Simulation summary

At the PBEsol level, BaSrZr2O6 (space group Pmm2) shows a static permittivity of 106. At the CHGNet 0.3.0 (machine-learned potential) level, AlGaV2Se8 (space group C2) (+1.5% biaxial strain in the (001) plane) shows a volume of 29 Å³/atom. At the PBE level, AlW4Ti2Ta (space group P4/mmm) shows a volume of 16 Å³/atom. According to PET-OMat-S (machine-learned potential), Mg4Cd3S4Se3 (space group R3m) (-1.2% equibiaxial strain in (11-20)) has an energy relative to the unstrained cell of 1.823 meV/atom and a mean in-plane stress, positive in tension of -0.943 GPa. At the PBE+D3(BJ) level, LiBSe2 (space group R3m) shows an energy of formation of -0.3 eV/atom. At the SCAN level, Cr5W2N7 (space group P-6m2) shows a density of states within about 0.4 eV of the Fermi level of 0.797 states/eV per atom. At the PET-OMat-S+D3(BJ) (machine-learned potential) level, Sn3S5Se (space group P3m1) (-1.5% equibiaxial strain in (0001)) shows an energy relative to the unstrained cell of 4.616 meV/atom and a mean in-plane stress, positive in tension of -2.215 GPa. According to PBEsol, a nanosheet of Bi5SbS9 (under an in-plane biaxial strain of +1%) has an electron affinity of 5.4 eV. According to PBE0@PBE, a nanosheet of ordered PbS0.5Se0.5 (under an in-plane biaxial strain of +0.75%) (remark: doubtful) has an electron affinity of 2.6 eV. At the PBE level, Hg3PbSe2Te2 (space group R3m) (lattice fixed to that of PbCd3Se2Te2) shows a density of states within about 0.2 eV of the Fermi level of 0.376 states/eV per atom. At the MACE-MPA-0 (machine-learned potential) level, TiHfSr2O6 (space group P4/mcc) shows a lowest optical phonon at the zone centre (negative if imaginary) of -250.6 cm⁻¹. According to r2SCAN, NbTaLi2O6 (space group C2) (-1% equibiaxial strain in (100)) has an energy relative to the unstrained cell of 1.307 meV/atom and a mean in-plane stress, positive in tension of -1.485 GPa. At the MACE-MPA-0 (machine-learned potential) level, TiHf2NbO8 (space group Cmmm) (+1.6% biaxial strain in the (001) plane) shows an energy relative to the unstrained cell of 5.257 meV/atom and a mean in-plane stress, positive in tension of 4.335 GPa. According to PBEsol, TiZrHf2O8 (space group P-42m) (+1.5% equibiaxial strain in (001), other strain components zero) has a calculated smallest direct gap of 3.405 eV. At the r2SCAN level, ZrTa2HfSi4 (space group Pmm2) (-2% equibiaxial strain in (001)) shows a lattice constant a of 2.980 Å, a lattice constant b of 8.336 Å, a lattice constant c of 5.441 Å, a density of 9.139 g/cm³, a mean distance to the nearest neighbour of 2.698 Å and a shortest distance from Si to its first shell of neighbours of 2.660 Å. According to PBEsol, TaNb3N4 (space group Imm2) (+2.4% biaxial strain in the (001) plane) has a lattice constant a of 3.026 Å, a lattice constant b of 11.30 Å, a lattice constant c of 5.042 Å, a density of 9.932 g/cm³, a mean distance to the nearest neighbour of 2.198 Å and a shortest distance from Nb to its first shell of neighbours of 2.201 Å.